MgSc2Al9 [P4/mmm, tetragonal], neutral Mg on the Sc site (Mg_Sc), 48-site supercell | OFR2 | density of states within about 0.4 eV of the Fermi level 0.369 states/eV per atom
Au5In9Sn [Cm, monoclinic] | DFT (r2SCAN) | density of states within about 0.4 eV of the Fermi level 0.326 states/eV per atom
Fe5Ni6Si [C2/m, monoclinic] | DFT-PBEsol | density of states within about 0.4 eV of the Fermi level 0.841 states/eV per atom | spin polarisation near the Fermi level -29.28 % | largest spin moment on one atom 2.454 μB
AuCu3 [I4/mmm, tetragonal], neutral vacant Au site (Va_Au), 32-site supercell | DFT (r2SCAN) | density of states within about 0.4 eV of the Fermi level 0.295 states/eV per atom
Sc9ZrIn2 [P4/mmm, tetragonal], Hf replacing Sc (Hf_Sc) (site 2 of 4), 11.1% Hf-doped | DFT (LDA) | density of states within about 0.4 eV of the Fermi level 1.346 states/eV per atom
Ru2O5 [C2/c, monoclinic], S replacing O (S_O) (site 2 of 3), 1 out of 20 | DFT (r2SCAN) | density of states within about 0.4 eV of the Fermi level 0.615 states/eV per atom
SrMgIrGe2 [I-4m2, tetragonal] | MVS | density of states within about 0.4 eV of the Fermi level 0.499 states/eV per atom
Sc3Hf5N8 [R-3m, rhombohedral] | OFR2 | density of states within about 0.4 eV of the Fermi level 0.256 states/eV per atom
NaCl-type gallium monotelluride | mBEEF | density of states within about 0.4 eV of the Fermi level 0.375 states/eV per atom
ordered Zr2CTe0.5Se0.5 [P-6m2, hexagonal], Hf replacing Zr (Hf_Zr) (site 1 of 2), 1 out of 16 | DFT-PBEsol | density of states within about 0.4 eV of the Fermi level 0.243 states/eV per atom
Sr3Ta4O12 [Im-3, cubic], neutral interstitial N (N_i), 38-site supercell | SCAN+rVV10 | density of states within about 0.4 eV of the Fermi level 0.089 states/eV per atom
Ca4RuO6 [R-3c, rhombohedral] | v2-sregTM (remark: doubtful) | density of states within about 0.4 eV of the Fermi level 0.180 states/eV per atom
HfWSi [Pnma, orthorhombic], neutral vacant Si site (Va_Si), 24-site supercell | r2SCAN+SOC | density of states within about 0.4 eV of the Fermi level 0.394 states/eV per atom
SrCu3 [C2/m, monoclinic], Ca replacing Sr (Ca_Sr) (20-fold site), 1 out of 9 | HSEsol | density of states within about 0.4 eV of the Fermi level 0.353 states/eV per atom
VPt7Ge2 [I4/mmm, tetragonal] | DFT (r2SCAN) | density of states within about 0.4 eV of the Fermi level 0.504 states/eV per atom | spin polarisation near the Fermi level 29.36 % | largest spin moment on one atom 1.656 μB
CsCl-type ruthenium monosilicide, Pb replacing Ru (Pb_Ru), 6.25% Pb-doped | optB88-vdW | density of states within about 0.4 eV of the Fermi level 0.345 states/eV per atom
HfCu4Zn4 [I4/mmm, tetragonal], Ga replacing Zn (Ga_Zn), 1 out of 12 | DFT-PBEsol | density of states within about 0.4 eV of the Fermi level 0.344 states/eV per atom
LaRhAl4Si2 [P4/mmm, tetragonal], Zn replacing Al (Zn_Al), 1 out of 16 | DFT-PBEsol | density of states within about 0.4 eV of the Fermi level 0.322 states/eV per atom
alpha-MoB2 [P6/mmm], N substituting for B, 2.78% N | vdW-DF3-opt2 | density of states within about 0.4 eV of the Fermi level 0.431 states/eV per atom
W2Mo3AlN6 [P3m1, trigonal], neutral W on the Al site (W_Al), 48-site supercell | DFT (r2SCAN) | density of states within about 0.4 eV of the Fermi level 0.522 states/eV per atom
palladium monoselenide [P42/m, tetragonal], Be replacing Pd (Be_Pd) (site 1 of 3), 1 out of 16 | GAM | density of states within about 0.4 eV of the Fermi level 0.382 states/eV per atom
Ag2Al [P-62m, hexagonal] | SG4 | density of states within about 0.4 eV of the Fermi level 0.266 states/eV per atom
Mg4Sc5Al [P4/mmm], neutral Al-on-Mg antisite (8-fold site), 40-atom cell | DFT (r2SCAN) | density of states within about 0.4 eV of the Fermi level 0.844 states/eV per atom
Ti5Si3O [P63/mcm, hexagonal], neutral vacant O site (Va_O), 36-site supercell | HISS | density of states within about 0.4 eV of the Fermi level 0.369 states/eV per atom
AgAl7 [Fm-3m, cubic] | rVV10 | density of states within about 0.4 eV of the Fermi level 0.381 states/eV per atom
Ca2Ag5Zn5 [Pmmm, orthorhombic], neutral vacant Ca site (Va_Ca) (next to 10 Ag and 8 Zn), 24-site supercell | DFT-PBEsol | density of states within about 0.4 eV of the Fermi level 0.413 states/eV per atom
ordered TiTaGe0.5Si0.5 [P4mm, tetragonal] | DFT-PBEsol | density of states within about 0.4 eV of the Fermi level 0.601 states/eV per atom
Ni6AlTe2 [Cm, monoclinic], neutral Al self-interstitial (Al_i), 36-site supercell | N12 (remark: doubtful: a label or description may not fit the structure that was computed) | density of states within about 0.4 eV of the Fermi level 0.659 states/eV per atom
SrBiAs [C2/c], Ba substituting for Sr, 1 in 10 | DFT (r2SCAN) (remark: doubtful: the cells may differ in a second way, such as a distortion that only some of them made, so their differences needn't come from the stated change) | density of states within about 0.4 eV of the Fermi level 0.321 states/eV per atom
PdAgF6 [P-1, triclinic], Cl replacing F (Cl_F) (site 1 of 6), 1 out of 36 | hybrid DFT (HSE06) (remark: doubtful: the average over energy may be far from the value at the Fermi level itself, and can even change the other way) | density of states within about 0.4 eV of the Fermi level 0.330 states/eV per atom
TaNb2C3 [C2/m, monoclinic] | r2SCAN+rVV10 | density of states within about 0.4 eV of the Fermi level 0.324 states/eV per atom
A15 elemental chromium, substitutional Mo atom (Mo_Cr) (14-fold site), 1 out of 32 | DFT (r2SCAN) | density of states within about 0.4 eV of the Fermi level 0.714 states/eV per atom